Calculated properties

We ran r2SCAN+rVV10 on Bi2SnS4 [R-3m] and found that its ΔEf is -0.4 eV/atom.

When Ba2MgGa3 [P6/mmm] is calculated with r2SCAN meta-GGA, the ΔEf is -0.4 eV/atom.